First-principles data

r2SCAN meta-GGA gives the 197Au Mössbauer spectrum of SrMg4Au (space group Pmma) a quadrupole splitting (Au) of 0.59 mm/s, a field gradient Vzz (Au) of 4.92 ×10²¹ V/m² and a field gradient's asymmetry (Au) of 0.94. r2SCAN meta-GGA predicts that Ge<sub>2</sub>IrPd (space group P2<sub>1</sub>/m, No. 11) has a field gradient Vzz (Ir) of 11.5 ×10²¹ V/m², a field gradient's asymmetry (Ir) of 0.92, a quadrupole coupling size (Ir) of 227 MHz and a highest NQR line (Ir) of 128 MHz. HSE06 + spin-orbit coupling gives p-type carriers in BiS<sub>3</sub>Sb<sub>3</sub>Te<sub>3</sub> (space group Cm, No. 8) a highest power factor over relaxation time (300 K) of 10 ×10¹⁰ W/(m K² s), a highest power factor over relaxation time (600 K) of 24 ×10¹⁰ W/(m K² s) and a highest power factor over relaxation time (900 K) of 36 ×10¹⁰ W/(m K² s). r²SCAN + spin-orbit coupling predicts that Au<sub>2</sub>MnZn<sub>5</sub> (space group I4/mmm, No. 139) has an orbital moments (spins along c, Mn) of 0.018 μB, an orbital moments (spins along a, Mn) of 0.009 μB and an orbital moments (spins along a, Au) of 0.009 μB. r²SCAN+rVV10 predicts that F<sub>3</sub>IO (space group P2<sub>1</sub>2<sub>1</sub>2<sub>1</sub>, No. 19) has a rms displacement along one axis at 298 K (I) of 0.112 Å, a rms displacement along one axis at 298 K (O) of 0.138 Å and a rms displacement along one axis at 298 K (F) of 0.164 Å. r²SCAN+rVV10 with HSE06 band edges predicts that an O monovacancy (V<sub>O</sub>) in Ba<sub>4</sub>O<sub>3</sub> (space group P-43m, No. 215) (at the allowed chemical potentials that minimize its formation energy) (remark: further charges may be stable) has a formation energy with Fermi level at valence band top (charge -1) of 0.30 eV. r2SCAN meta-GGA predicts that the 193Ir Mössbauer spectrum of La2IrCu (space group Amm2) has a quadrupole splitting (Ir) of -2.79 mm/s, a field gradient Vzz (Ir) of -16.5 ×10²¹ V/m² and a field gradient's asymmetry (Ir) of 0.79. DD-RSH-CAM gives K on Zn's site in ZnInGaO4 (space group R3m) (remark: further charges may be stable; this method failed its lab check on such levels) a transition level above valence band (+1/0) of 1.72 eV and a transition level below conduction band (+1/0) of 2.75 eV. r²SCAN+rVV10 with HSE06 band edges predicts that interstitial Cd (Cd<sub>i</sub>) in Cd<sub>3</sub>MgTe<sub>4</sub> (space group I-42m, No. 121) (remark: further charges may be stable) has a transition level above valence band (+2/0) of 1.51 eV and a transition level below conduction band (+2/0) of 0.50 eV. r²SCAN + spin-orbit coupling gives elpasolite-type F<sub>6</sub>FeH<sub>8</sub>N<sub>2</sub>Na an orbital moments (spins along c, Fe) of 0.012 μB and an orbital moments (spins along a, Fe) of 0.012 μB. HSE06 hybrid DFT predicts that Ba2EuPtO6 (space group Fm-3m) has a calculated band gap of 0.3 eV. r²SCAN + spin-orbit coupling gives Ag2InMnS4 (space group No. 82) a magnetic anisotropy constant of -0.14 MJ/m³ and a magnetic anisotropy energy of -0.16 meV per magnetic atom.